Simulation summary

[r2SCAN+rVV10] barium-doped ZrO2 in the polar Pca2_1 phase, Ba on 3.12% of cation sites with compensating V_O on 1.56% of O sites, (111)-oriented film at -1% biaxial strain, single Zr31BaO63 special quasirandom structure: volume/cation = 33.79 Å³, average anion off-centering along the polar direction, relative to the fluorite sites = 0.301 Å, average biaxial film stress σ_f (compressive negative) = -3.9 GPa
[r2SCAN+rVV10] calcium and titanium co-doped zinc blende AlN, 16.7 at.% Ca and 16.7 at.% Ti on the cation sublattice, unstressed, disorder represented by a single Al32Ca8Ti8N48 quasirandom cell: volume/cation = 23.40 Å³
[r2SCAN+rVV10] Nd:HfO2 in the antipolar Pbca phase, 18.8 cation% Nd, with compensating V_O on 4.69% of O sites, unstressed, disorder represented by a single Hf26Nd6O61 quasirandom cell (remark: the antipolar phase is strongly distorted): volume/cation = 34.66 Å³
[r2SCAN+rVV10] charge-compensated Gd/Sc co-doped polar orthorhombic ZrO2 (Pca2_1) with Gd on 3.12% and Sc on 3.12% of cation sites and vacancies on 1.56% of O sites, zero stress, one Zr30GdScO63 SQS supercell, coherent switching, oxygen moving across the cation planes, Pbcm pathway (remark: 4f levels left out): volume per cation site at the transition state = 33.40 Å³, calculated bandgap (at the transition state) = 3.69 eV
[r2SCAN+rVV10] ZrO2 in the polar orthorhombic Pca2_1 phase, (001) film, in-plane biaxial strain -3%, best (lowest) unconstrained path found for reversing P in 32 f.u.: volume per cation site at the transition state = 32.58 Å³, calculated bandgap (at the transition state) = 4.25 eV
[r2SCAN+rVV10] Gd-substituted GaN in the layered hexagonal phase, kept flat, with Gd at 16.7% cation-site occupancy, +2% biaxial strain relative to the wurtzite phase's (0001) plane, one Ga40Gd8N48 SQS cell: volume/cation = 24.25 Å³, c/a = 1.482, average biaxial film stress σ_f (compressive negative) = -7.0 GPa
[r2SCAN+rVV10] Y-doped wurtzite GaN with Y on 8.33% of cation sites, film orientation (0001), -2% biaxial strain, single quasi-random Ga44Y4N48 supercell, lowest unconstrained path located for switching 48 formula units: volume per cation site at the transition state = 23.55 Å³, transition-state c/a ratio = 1.712, calculated bandgap (at the transition state) = 2.29 eV
[r2SCAN+rVV10] antipolar o-ZrO2 (Pbca) with 3.12% of cation sites occupied by Gd and 3.12% by Nb, unstressed, disorder represented by a single Zr30GdNbO64 quasirandom cell: volume/cation = 33.75 Å³
[r2SCAN+rVV10] magnesium-doped Hf0.5Zr0.5O2 in the polar Pca2_1 phase, Mg on 3.12% of cation sites with compensating V_O on 1.56% of O sites, (111)-oriented film at -1% biaxial strain, single Zr16Hf15MgO63 special quasirandom structure: volume/cation = 33.16 Å³, average anion off-centering along the polar direction, relative to the fluorite sites = 0.278 Å, average biaxial film stress σ_f (compressive negative) = -3.5 GPa
[r2SCAN+rVV10] h-BN-like GaN with 12.5% Zr and 4.17% compensating vacancies on the cation sublattice, constrained to be planar, unstressed, disorder represented by a single Ga40Zr6N48 quasirandom cell: volume/cation = 22.96 Å³, c/a = 1.403
[r2SCAN+rVV10] polar orthorhombic (Pca21) Hf0.5Zr0.5O2 with Gd on 12.5% of the cation sites and Ta on 12.5% of the cation sites, stress-free, one quasi-random Hf12Zr12Gd4Ta4O64 cell, uniform polarization reversal with oxygen crossing the cation planes, through Pbcm (remark: 4f levels left out): volume per cation site at the transition state = 33.38 Å³, calculated bandgap (at the transition state) = 3.95 eV
[r2SCAN+rVV10] Al- and Nb-codoped o-ZrO2 (Pca2₁), Al at 12.5% and Nb at 12.5% of the cation sublattice, unstressed, disorder represented by a single Zr24Al4Nb4O64 quasirandom cell: volume/cation = 33.29 Å³, average anion off-centering along the polar direction, relative to the fluorite sites = 0.207 Å
[r2SCAN+rVV10] yttrium-doped Hf0.5Zr0.5O2 in the polar Pca2_1 phase, Y on 6.25% of cation sites with compensating V_O on 1.56% of O sites, (111)-oriented film at -3% epitaxial strain, biaxial, one Hf15Zr15Y2O63 special quasirandom structure, uniform switching in which polar layers become spacers and vice versa: volume per cation site at the transition state = 33.10 Å³, calculated bandgap (at the transition state) = 4.01 eV
[r2SCAN+rVV10] rock salt Al0.75Sc0.25N with P on 8.33% of the anion sites, unstressed, disorder represented by a single Al36Sc12P4N44 quasirandom cell: volume/cation = 19.82 Å³
[r2SCAN+rVV10] barium-doped HfO2 in the polar Pca2_1 phase, Ba on 9.38% of cation sites with compensating V_O on 4.69% of O sites, zero stress, one Hf29Ba3O61 SQS supercell, coherent switching, oxygen moving across the cation planes, Pbcm pathway (remark: a more distorted form of the stress-free polar phase is lower; includes an atom's hop to another site): volume per cation site at the transition state = 33.90 Å³, calculated bandgap (at the transition state) = 3.82 eV
[r2SCAN+rVV10] Hf0.5Zr0.5O2 in the polar orthorhombic Pca2_1 phase, film orientation (111), biaxial strain +2%, one Hf16Zr16O64 SQS, switching path: uniform, via Pbcm, oxygen through the cation planes: volume per cation site at the transition state = 33.64 Å³, calculated bandgap (at the transition state) = 4.60 eV
[r2SCAN+rVV10] Dy-substituted GaN in the layered hexagonal phase, kept flat, with Dy at 16.7% cation-site occupancy, unstressed, disorder represented by a single Ga40Dy8N48 quasirandom cell: volume/cation = 24.08 Å³, c/a = 1.391
[r2SCAN+rVV10] cadmium-doped Hf0.5Zr0.5O2 in the polar Pca2_1 phase, Cd on 3.12% of cation sites with compensating V_O on 1.56% of O sites, stress-free, one Zr16Hf15CdO63 SQS, most favourable unconstrained ferroelectric reversal path identified in a cell of 32 f.u.: volume per cation site at the transition state = 33.59 Å³, calculated bandgap (at the transition state) = 4.09 eV
[r2SCAN+rVV10] (Zn, Ta)-codoped w-GaN with Zn on 8.33% and Ta on 4.17% of cation sites, fully relaxed, one Ga42Zn4Ta2N48 SQS, uniform switching through the layered hexagonal (P6_3/mmc) structure: volume per cation site at the transition state = 22.50 Å³, transition-state c/a ratio = 1.425, calculated bandgap (at the transition state) = 1.78 eV
[r2SCAN+rVV10] (Mg, Zr)-codoped w-GaN with Mg on 16.7% and Zr on 16.7% of cation sites, unstressed, disorder represented by a single Ga32Mg8Zr8N48 quasirandom cell: volume/cation = 24.36 Å³, c/a = 1.585, mean u parameter = 0.3843
[r2SCAN+rVV10] vacancy-compensated Zn-doped wurtzite Al0.67Sc0.33N (Zn on 12.5% of cation sites, vacancies on 4.17% of N sites), unstressed, disorder represented by a single Al26Sc16Zn6N46 quasirandom cell: volume/cation = 23.47 Å³, c/a = 1.494, mean u parameter = 0.4097
[r2SCAN+rVV10] strontium-doped HfO2 in the polar Pca2_1 phase, Sr on 3.12% of cation sites with compensating V_O on 1.56% of O sites, (111)-oriented film at +2% biaxial strain, single Hf31SrO63 special quasirandom structure: volume/cation = 34.13 Å³, average anion off-centering along the polar direction, relative to the fluorite sites = 0.260 Å, average biaxial film stress σ_f (compressive negative) = 6.6 GPa
[r2SCAN+rVV10] zinc-blende-type AlN alloyed with Ga at a cation fraction of 8.33%, unstressed, disorder represented by a single Al44Ga4N48 quasirandom cell: volume/cation = 20.94 Å³
[r2SCAN+rVV10] wurtzite GaN with Sc on 33.3% of the cation sites, with the dopants filling adjacent basal planes in turn, stress-free, Ga32Sc16N48 cell, uniform polarization reversal through the layered hexagonal structure: volume per cation site at the transition state = 23.40 Å³, transition-state c/a ratio = 1.278, calculated bandgap (at the transition state) = 2.03 eV